{"compound": "NbOI₂ (niobium oxide diiodide)", "space_group": "C2", "method": "r2SCAN+rVV10 shifted to the HSE06 gap", "calculated blueshift of the absorption onset from the bandgap [eV]": 0.25, "photon energy hν at the 10 per micron onset of direct absorption [eV]": 2.85, "optical absorption coefficient for vertical transitions at a wavelength of 589 nm [per μm]": 3.1, "ideal solar cell efficiency η (thickness L = 0.5 μm, direct absorption) [%]": 20.4}
{"compound": "potassium thallium beryllium fluoride K₃TlBe₂F₈", "space_group": "P3̄m1", "method": "DFT-HSE06", "calculated minimum direct energy gap [eV]": 5.81, "calculated band gap including spin-orbit coupling [eV]": 5.60, "calculated direct gap E_g,dir with spin-orbit coupling included [eV]": 5.62}